DFT results

According to DFT-r2SCAN, the (100) surface of half-Heusler NbCoSb [F-43m] (ending in Co over NbSb) has a work function Φ of 4.1 eV.
At the DFT-HSE06 level, H at an interstitial site (H_i) in inverse spinel Ga2MgO4 [Imma, No. 74] shows a transition level ε(+1/-1) measured from the VBM of 4.24 eV and a transition level ε(+1/-1) measured down from the CBM of 0.31 eV.
According to DFT-r2SCAN, a (110)-oriented surface of Zr-Ni-In compound Zr2Ni2In [P4/mbm, No. 127] (Zr-terminated, with Ni beneath) has a work function Φ of 3.5 eV.
At the DFT-r2SCAN level, a (001)-oriented surface of cesium protactinium fluoride (Cs2PaF7) [C2/c, No. 15] (F-terminated, with F and Cs beneath) shows a Δz of surface F (positive away from the slab center) of 0.04 angstrom.